Formula; System; Theory; Remark; Initial-state gallium 1s core-electron binding energy minus its mean value in the film without defects [eV]; Change in the atom's initial-state Ga 1s binding energy on introducing the defect [eV]
amorphous In-Ga-O with In:Ga = 1:2; "Ga atom (bonded to 4 O; 3.84 Å from the defect) at interstitial H (charge +1; as a hydroxyl; nearest metals Ga at 2.3 Å, Ga at 2.4 Å, In at 2.5 Å, Ga at 3.0 Å and In at 3.0 Å)"; DFT (r2SCAN); "not checked against measurements; a learned potential made the glass; without the cell's charged background, about 0.2 eV higher per unit of positive charge; with the core hole its sign may differ"; 0.19; 0.02
amorphous In-Ga-O with In:Ga = 1:5; "Ga atom (bonded to 5 O; to 4 O without the defect; 3.28 Å from the defect) at an O vacancy (charge +2; the missing O was bonded to 3 Ga; nearest metals Ga at 1.7 Å, Ga at 2.1 Å, Ga at 2.2 Å, Ga at 2.5 Å and Ga at 3.3 Å)"; DFT (r2SCAN); "not checked against measurements; a learned potential made the glass; without the cell's charged background, about 0.2 eV higher per unit of positive charge; with the core hole its sign may differ"; -0.13; 0.01